Computed values

With PBEsol on r2SCAN+rVV10 geometries, we obtain for a substrate-free film of 6 cation layers cut parallel to (10-10) from a wurtzite-type AlN crystal (P63mc) (3×2 cell, bare, doped with 1 In for Al per 92 Å² cell, dopants in the second cation layer) (remark: the same calculation in r2SCAN+rVV10 missed its lab check) an energy change on moving In from the film's middle to the site, negative if favorable of -0.113 eV per In.
With LDA on r2SCAN+rVV10 geometries, we obtain for a free-standing (110) film of 6 cation layers cut from rutile (P42/mnm) TiO2 (2×1 cell, bare, doped with 2 In for Ti and 1 O vacancy per 38 Å² cell, dopants in the outermost cation layer) (remark: the same calculation in r2SCAN+rVV10 missed its lab check) an energy change on moving In from the film's middle to the site, negative if favorable of -0.494 eV per In.